Computed values

| Crystal | System | Method | Remark | Result |
|---|---|---|---|---|
| GaN(10-10) (clean surface) | C atom (in C3H7O; bonded to 3 H and C; C-C 1.52 Å) of reacted iPrOH (split into C3H7O (on Ga) and H (on N)), at a coverage of 1.01/nm² | HSE06 ΔSCF on r²SCAN+rVV10 geometries | its lab check passed, but had no case like this; other products may be lower | C 1s binding energy (referenced to the vacuum level of the adsorbate-free surface, calibrated to one measured line) 289.27 eV |
| Cl-terminated Si(100)-(2×1) (one Cl per dimer atom) | C atom (bonded to 2 H, and to Cl and Si of the surface) of intact adsorbed CH2, at a coverage of 0.85/nm² | r²SCAN ΔSCF on r²SCAN+rVV10 geometries | at best metastable, as a reacted form is lower; less sure, as electrons probably drifted into a level that the hole pulls down | C 1s binding energy (referenced to the vacuum level of the adsorbate-free surface, calibrated to one measured line) 291.00 eV |
| fluorinated m-HfO2(-111) at a coverage of 18.3 F atoms nm⁻² | C atom (bonded to 3 H and S) of intact adsorbed MeSH, at a coverage of 0.76/nm² | PBEsol ΔSCF on r²SCAN+rVV10 geometries | its lab check passed, but had no case like this; the surface is metastable, as it has a lower form; a bond of the surface opens | C 1s binding energy (referenced to the vacuum level of the adsorbate-free surface, calibrated to one measured line) 291.47 eV |
| α-cristobalite SiO2(101) with 4.9 single silanols per nm² | C atom (in C5H5FeO3; bonded to H, O and 2 C; one of 2 alike) of the adsorbed product of the step O-Fe(C5H5)* + O3 → O-Fe(C5H5O3)* (earlier: FeCp2 binds at O-H and loses Cp as CpH), coverage 0.61 per nm² | HSE06 ΔSCF on r²SCAN+rVV10 geometries | its lab check passed, but had no case like this; the product may have lower forms; less sure, as electrons probably drifted into a level that the hole pulls down | C 1s binding energy (referenced to the vacuum level of the adsorbate-free surface, calibrated to one measured line) 292.17 eV |
| Pt(111) with a quarter monolayer of O adsorbed at fcc hollows in a (2×2) pattern | C atom (in C3H9Si; bonded to 3 H and Si; one of 3 alike) of reacted SiMe3Cl (split into C3H9Si (on O) and Cl (on Pt)), at a coverage of 0.94/nm² | r²SCAN ΔSCF on r²SCAN+rVV10 geometries | its lab check passed, but had no case like this; other products may be lower | EB(C 1s) (EF = 0, calibrated to one experimental line) 283.17 eV |
| OH-terminated anatase TiO2(001) (4.7 terminal OH nm⁻²) | C atom (in CH3O3S; bonded to 3 H and S) of the adsorbed product of the step OH* + MeSO3H → O3SMe* + H2O, at a coverage of 0.78/nm² | r²SCAN ΔSCF on r²SCAN+rVV10 geometries | its lab check passed, but had no case like this; the real surface's full reconstruction is left out; the product may have lower forms | C 1s binding energy (referenced to the vacuum level of the adsorbate-free surface, calibrated to one measured line) 291.16 eV |
| clean Ge(100)-p(2×2) surface with asymmetric dimers | C atom (in C2H6N; bonded to 3 H and N; one of 2 alike) of the adsorbed product of the step Zr(NMe2)4 → Zr(NMe2)3* + NMe2*, at a coverage of 0.78/nm² | PBEsol ΔSCF on r²SCAN+rVV10 geometries | its lab check passed, but had no case like this; the product may have lower forms | C 1s binding energy (referenced to the vacuum level of the adsorbate-free surface, calibrated to one measured line) 289.94 eV |
| amorphous Al2O3 with 7.2 F per nm² | C atom (bonded to 2 C and F; one of 2 alike) of intact adsorbed hexafluorobutadiene, coverage 0.90 per nm² | HSE06 ΔSCF on r²SCAN+rVV10 geometries | its lab check passed, but had no case like this; one small patch, and a learned potential made the glass; the surface is metastable, as it has a lower form | C 1s binding energy (referenced to the vacuum level of the adsorbate-free surface, calibrated to one measured line) 294.49 eV |
| AlN(10-10), with one F on each top Al and one H on each top N | C atom (bonded to 3 H and N; one of 8 alike) of intact adsorbed Hf(NMe2)4, coverage 1.08 per nm² | HSE06 ΔSCF on r²SCAN+rVV10 geometries | its lab check passed, but had no case like this | C 1s binding energy (referenced to the vacuum level of the adsorbate-free surface, calibrated to one measured line) 291.40 eV |
| clean Cu(100) | C atom (bonded to H and 2 O) of intact adsorbed HCOOH, at a coverage of 0.99/nm² | RPBE ΔSCF on r²SCAN+rVV10 geometries | - | EB(C 1s) (EF = 0, calibrated to one experimental line) 287.44 eV |
| clean Pd(111) | C atom (bonded to H, 2 C and Ru, and to Pd of the surface) of intact adsorbed Ru(EtCp)2, at a coverage of 0.95/nm² | r²SCAN ΔSCF on r²SCAN+rVV10 geometries | its lab check passed, but had no case like this; partly dissociated, with a bond stretched by over 18% | EB(C 1s) (EF = 0, calibrated to one experimental line) 284.34 eV |
| SiO2 on (001) silicon | added C atom (bonded to 1 H at 1.11 Å and 3 Si at 1.95 to 1.96 Å; 4.0 Å into the Si from the interface) at C on Si's site with added H (charge 0; spin moment 1 μB; 3.7 Å into the Si from the interface) in a stack | HSE06 ΔSCF | atoms' shifts narrowly missed their lab check; one small model of the interface; the mean of any spin-split line | Si-VBM-referenced C 1s binding energy Eb with single-line calibration to experiment 283.35 eV |